| Compound | Symmetry | Method | Remark | Result |
|---|---|---|---|---|
| NiMgO3 | Pnma, no. 62 | r2SCAN+U shifted to the HSE06 gap | - | refractive index at 589 nm for light polarized along a 4.60; refractive index n along [010] at λ = 589 nm 3.48; index of refraction along c at a wavelength of 589 nm 3.76 |
| Ca3YIn2 | Pmc21 | DFT (r2SCAN) | - | elastic constant C11 75.4 GPa; elastic constant C12 21.9 GPa; elastic constant C13 24.7 GPa; elastic constant C22 71.0 GPa; elastic constant C23 17.6 GPa; elastic constant C33 56.0 GPa |
| Ni2Hf2Sb | P4/mbm, no. 127 | DFT (r2SCAN) | - | optical absorption per unit volume of a small spherical particle in water between 400 and 700 nm 14 μm²/μm³; optical absorption per unit volume of a small spherical particle in water between 700 and 1350 nm 3.8 μm²/μm³ |
| Hg2ReO5 | P-1 | r2SCAN+rVV10 | - | elastic constant C44 17.0 GPa; elastic constant C55 7.5 GPa; elastic constant C66 12.3 GPa; elastic constant C14 2.5 GPa; elastic constant C15 -1.7 GPa; elastic constant C16 -2.3 GPa |
| Bi2MnTiO6 | R3 | r2SCAN+U | - | slope of Eg versus pressure -43.1 meV/GPa; calculated band gap volume deformation potential 3.75 eV; calculated hydrostatic deformation potential of the lowest direct gap (dE/d ln V) 4.46 eV; volume dependence of the magnetic moment, ∂ln m/∂ln V 0.06; hydrostatic bulk modulus 86.9 GPa |
| Ni8Zn2In | C2/m | DFT (r2SCAN) | - | plasma frequency ωp 4.30 eV; root mean square (RMS) electron velocity on the Fermi surface 3.34 ×10⁵ m/s; ρ0λ product 11.4 ×10⁻¹⁶ Ω m²; minimum plasma energy ħω_p 4.19 eV; plasma frequency along the direction where it is highest 4.37 eV; figure of merit ρλ along the optimal transport axis 10.4 ×10⁻¹⁶ Ω m² |
| GaGe4V20S40 | I-4, no. 82 | DFT (r2SCAN) | - | K/μ 1.43; longitudinal elastic wave velocity (vl) 5.82 km s⁻¹; shear wave velocity 3.50 km s⁻¹; Debye-averaged speed of sound 3.87 km s⁻¹; θD 440 K; minimum lattice thermal conductivity κ_min 1.0 W/m-K |
| PdZnCuO4 | Imma, no. 74 | r2SCAN shifted to the HSE06 gap | - | refractive index at 589 nm for light polarized along a 2.68; refractive index n along [010] at λ = 589 nm 2.74; index of refraction along c at a wavelength of 589 nm 2.74 |
| Bi2BaF8 | C2/m, no. 12 | DFT (r2SCAN) | elastically unstable | elastic constant C11 154 GPa; elastic constant C12 48.4 GPa; elastic constant C13 38.8 GPa; elastic constant C22 149 GPa; elastic constant C23 52.2 GPa; elastic constant C33 128 GPa |
| ordered Cs0.4Na0.6Br | C2/m, no. 12 | r2SCAN+rVV10 | - | mean atomic volume 34.0 Å³ per atom |
| Au3Y7 | P6_3mc, no. 186 | DFT (r2SCAN) | - | magnetic moment 0.21 μB/atom |
| Cu2CdSiS4 | Pmn21 | DFT (r2SCAN) | - | splitting of the top two valence bands 0.08 eV |
| Li2O2Br2 | C2/m, no. 12 | r2SCAN+rVV10 | - | mean atomic volume 19.6 Å³ per atom |
| CsN2H5 | Pnma, no. 62 | DFT (r2SCAN) | elastically unstable | elastic constant C44 8.7 GPa; elastic constant C55 1.9 GPa; elastic constant C66 -0.5 GPa |
| anatase HfO2 | I41/amd | DFT (r2SCAN) | - | average Bader charge of Hf 2.73 e; average Bader charge of O -1.37 e |
| Ta2Fe4O9 | Cc, no. 9 | r2SCAN+U | - | electron effective mass me* at 6° to [10−1] 2.9 mₑ; me* at 27° from the (100) plane normal 5.5 mₑ; electron m* (∥ b) 6.3 mₑ |